Y₂CuO₄ in Cmce, no. 64 / DFT (HSE06) / bandgap of the HSE06 calculation used as input to G0W0 2.89 eV
Mo₄RhB₄ in C2/m, no. 12 / r2SCAN / atomic volume 11 Å³ per atom
SrNi₆PtAl₆O₁₈ in R3̄, no. 148 / HSE06 / formation energy -2.2 eV per atom
γ-sodium ferrite (101) / r2SCAN (remark: perhaps lowered by a distortion) / E_surf 1.0 J m⁻²